DFT results

LDA predicts that CsTlCuAgBr3Cl (P1) (remark: doubtful: it includes the strain energy of another functional's geometry) has an energy of formation of -0.94 eV/atom.
Hartree-Fock gives CsNdS2 (P63/mmc) a largest spin moment on one atom of 3.012 μB.
PBEsol predicts that ordered AlP0.5Sb0.5 (Pmc2_1) (uniaxial [001] strain of +1.2%) has an energy relative to the unstrained cell of 1.339 meV/atom and a uniaxial stress, positive in tension of 1.465 GPa.
HSE06 gives Cr1 Nb1 O6 Sr2 (C2/m) (remark: not the ground state) a lowest optical phonon at the zone centre (negative if imaginary) of 27.44 cm⁻¹.
PBEsol gives Be2 Se4 Te1 Zn3 (R3m) (-3% equibiaxial strain in (11-20), other strain components zero) an energy relative to the unstrained cell of 20.38 meV/atom and a mean in-plane stress, positive in tension of -5.457 GPa.
PBEsol predicts that HgCd4SeTe4 (R3m) (-0.75% biaxial strain in the (0001) plane) (remark: without LO-TO splitting) has a top optical phonon of 182 cm-1.
PBEsol gives ordered In0.2Al0.8Sb (I-4m2) (-1.6% isotropic strain within the (001) plane) (remark: doubtful) a mean electronic relative permittivity of 12.66 and a long-wavelength refractive index (mean over directions) of 3.558.
HSE06+D3 predicts that 1T-PtS2 has a calculated band gap of 1.34 eV. In the lab, it shows a band gap of 0.95 eV.